| formula | symmetry | theory | O K-edge linear dichroism [Mb] | BSE core-exciton binding energy of the first O K-edge peak [eV] |
|---|---|---|---|---|
| Zr3GeO8 | I-42m | BSE on r²SCAN | 0.52 | 0.9 |
| ZrOTe | P4/nmm | BSE on r²SCAN | 1.39 | -0.1 |
| Sr2CuO2Cl | R-3m | BSE on r²SCAN | 1.72 | 1.5 |
| Ba4O10Zr3 | I4/mmm | BSE on r²SCAN | 1.61 | 0.1 |
| KDy(CO3)2 | C2/c | BSE on r²SCAN | 3.45 | 3.1 |
| Al4O15Sr6Y2 | C2 | BSE on r²SCAN | 1.54 | 0.5 |
| Ba4CCaCu2O9 | Pmm2 | BSE on r²SCAN | 2.53 | 2.0 |
| AgCeOP | R-3m | BSE on r²SCAN | 0.88 | -0.2 |